Simulation summary

SnGe2Si3N8 [Pm] (under biaxial strain of -2.4% in the (010) plane) was studied in PET-MAD-S 1.6 (machine-learned potential), where its volume equals 11.4 Å³/atom. Within SCAN, SnSi2 [C2/m] is found to have a computed band gap of 0.00 eV. HfZrN2 [R-3m] (under biaxial strain of -0.75% in the (0001) plane) was studied in DFT-PBEsol, where its lattice constant a equals 3.168 Å, its lattice constant c equals 15.84 Å, its density equals 10.77 g/cm³, its mean distance to the nearest neighbour equals 2.239 Å, its shortest distance from N to its first shell of neighbours equals 2.223 Å and its longest distance from N to its first shell of neighbours equals 2.289 Å. MgSiO3 (magnesium metasilicate) [C2/m] (+3% (100) biaxial strain, out-of-plane dimension fixed) was studied in DFT (LDA), where its mean distance to the nearest neighbour equals 1.719 Å, its shortest distance from Si to its first shell of neighbours equals 1.608 Å and its longest distance from Si to its first shell of neighbours equals 1.721 Å. Within DFT-PBE, Ti2RhAl [P4/mmm] is found to have a formation energy of -0.52 eV/atom. Within PBE+D3(BJ), WMoS2Se2 [P-6m2] (-3% biaxial strain in the (0001) plane) is found to have a lowest optical phonon at the zone centre (negative if imaginary) of 35.30 cm⁻¹. Within AM05, Cd3GaN [Pm-3m] is found to have a volume of 19.0 Å³/atom. Within DFT (r2SCAN), Ba3Ca [Fm-3m] (remark: doubtful) is found to have a mean Fermi velocity of 2.198 10⁵ m/s.